Simulation summary

- NiAl(110) on top of SiO2(0001) (quartz type): r²SCAN+rVV10 interfacial distance 3.33 Å
- V(100)–ML SnSe interface: r²SCAN+rVV10 (remark: the sheet didn't stay whole) interlayer distance 1.355 Å
- Ga(010) on top of rock salt-type NaF(001): r²SCAN+rVV10 interfacial distance 3.11 Å
- Ag(001) on top of Sr-terminated cubic perovskite-type SrVO3(001): r²SCAN+rVV10 interfacial distance 3.09 Å
- Bi(0001) on top of rhombohedral oxyfluoride-type YOF(0001): r²SCAN+rVV10 interfacial distance 2.95 Å
- Bi(01-12)–ML MoTe2 interface: r²SCAN+rVV10 interlayer distance 3.542 Å